Calculated properties

Task: estimate the transition-state theory on rev-vdW-DF2//r2SCAN+rVV10 (no better than guessing on published processes) result for the initial uptake of trichloro(cyclopentadienyl)hafnium after the inhibitor bis(dimethylamino)dimethylsilane (100 Pa; a full layer wherever it stays) on bare Cu(111) surface relative to amorphous HfO2 with 6.7 OH nm⁻² (partial pressure of the precursor: 10 Pa) (remark: this method missed its lab check on sticking probabilities; first steps on ideal surfaces, not a film's selectivity; one patch of a glass that a learned potential made; the limits are for a further step that takes 1 s or no time; this approach missed its lab check on selectivity; uptake on HfO2 is rough).
Answer: lower estimate of log10 of the relative uptake rate, Cu(111) vs. HfO2, at T = 150 °C 5.0, lower estimate of log10 of the relative uptake rate, Cu(111) vs. HfO2, at T = 250 °C 1.3, lower estimate of log10 of the relative uptake rate, Cu(111) vs. HfO2, at T = 350 °C -1.2, upper limit of log10 of the uptake rate on Cu(111) over that on HfO2 at 150 °C 14.6, upper limit of log10 of the uptake rate on Cu(111) over that on HfO2 at 250 °C 11.9 and upper limit of log10 of the uptake rate on Cu(111) over that on HfO2 at 350 °C 9.8